{"compound": "Zn at the Σ9 symmetric tilt GB in bcc Mo with boundary plane (221) and tilt axis [1-10]", "system": "occupying Mo lattice sites, 3.36 solutes per nm²", "method": "LAK + Landauer transport", "remark": "the same calculation in r2SCAN missed its lab check on pure metals' clean boundaries; may not be converged", "added area-specific resistance vs. the undoped boundary [fΩ m²]": 0.207, "resistance–area product (RA) [fΩ m²]": 1.15, "R̄ [%]": 57.0, "G/A (Landauer) [×10¹⁵ S/m²]": 0.4949}